Calculated properties

At the DFT (PBEsol) level, Ca23ZnSn4O32 (space group Cmmm) shows a density of 3.89 g/cm³ and an energy above competing phases of 26 meV/atom. According to HSE06 hybrid DFT, Ba2HgO2Cl2 (space group C2/m) has a calculated band gap of 5.06 eV. According to r2SCAN meta-GGA, Ba5SrIr4O18 (space group C2) has a net magnetic moment of 0.00 μB/atom. According to r2SCAN+rVV10, the (230) surface plane of AgCd2AlS4 (space group Pmn2_1) (remark: perhaps lowered by a distortion) has a surface energy of 0.57 J/m2. At the G0W0 from r2SCAN level, BaZr(AsO4)2 (space group C2/m) (start: r²SCAN) shows a least direct gap by G0W0 from r2SCAN of 6.94 eV and an excess of the least direct gap over the band gap by G0W0 from r2SCAN of 0.05 eV. At the r2SCAN meta-GGA level, Pr2SiP (space group Cmcm) shows a density of 5.43 g/cm³, an energy above competing phases of 7 meV/atom and a states at Fermi level of 0.35 per eV per atom. According to r2SCAN meta-GGA, the (010) surface of Ca2MoO4 (space group Pbca) (against: GaN) has a semilocal ionisation energy of 3.48 eV and a semilocal electron affinity of 2.99 eV. At the PET-MAD, on structures that it relaxed and DFT didn't level, the (001) surface plane of WAl (space group P4/nmm) (remark: on (001), next to Al and W) shows a barrier to splitting gaseous H2 by a learned potential, which relaxed the structures of 0.93 eV, a transition-state energy for splitting H2 by a learned potential, which relaxed the structures of 0.93 eV and an energy of H2's fragments side by side by a learned potential, which relaxed the structures of -0.17 eV.